DFT results

According to HSE, chromium monosulfide [P6_3/mmc] (-1.2% biaxial strain in the (0001) plane) has a net moment of 0.00 μB per atom.
According to GGA-PBEsol, Sc2Co3Sn2 [R3m] has a density of 7.489 g/cm³, a mean distance to the nearest neighbour of 2.607 Å, a lattice constant a of 4.305 Å, a lattice constant c of 20.89 Å and a mean distance from the Sc site to its first shell of neighbours of 2.767 Å.
At the rev-vdW-DF2 level, TaPtS4 [P2/m] shows an energy of formation of -0.70 eV per atom.
At the sX-LDA level, WGeO4 [Pnna] (-2% biaxial strain in the (001) plane) shows a calculated band gap of 1.37 eV.